DFT results

r2SCAN on r2SCAN+rVV10 geometries gives a surface Mo atom (bonded to 2 O and 10 Mo, and to S of the adsorbate; 1.1 Å below the adsorbate-free surface's top heavy atom) beside reacted EtSH (split into C2H5S (on Mo) and H (on Mo)) on Mo(110) with one threefold-site O atom per two top-layer Mo atoms (2×1 periodicity) (θ = 0.89 nm⁻²) (remark: other products may be lower) an initial-state Bader charge of Mo (no core hole) of 0.74 e and a Bader charge on core-ionised Mo, counting the hole's positive charge of 0.27 e.